| Compound | System | Theory | Remark | IIR per cell (in-plane, x + y) [km/mol] |
|---|---|---|---|---|
| α-cristobalite SiO2(101) surface with 4.9 single silanol groups per nm² | band of the Si-O stretch of OH bonded to Si (mixed with the bend of OH bonded to Si; motion of the slab's own bonds; the 3rd highest in wavenumber of 3 such; one mode per cell) at the reacting site after the step O-H* + SiPh(OMe)3 → O-SiPh(OMe)2* + MeOH, 1.6 nm² cell | PBEsol | not checked against measurements; another conformer than in r2SCAN+rVV10; the product may have lower forms; rough, from few k-points | 95 |